Computed values

formula, system, method, remark, "transition-state energy ETS for crossing the membrane, relative to the free gas [eV]", barrier to pass through the sheet from its physisorption well on the upper side [eV]
one CH4 molecule on free-standing monolayer h-BN with a ten-atom hole (two fused rings) whose 8 rim atoms each carry one H, "the relaxed defect's two sides differ, and one is called the upper", HSE06-D3(BJ) on r²SCAN+rVV10 geometries, "r2SCAN+rVV10 missed its lab check on the few such cases measured; partly strain, at r2SCAN+rVV10's lattice constant", 0.47, 0.58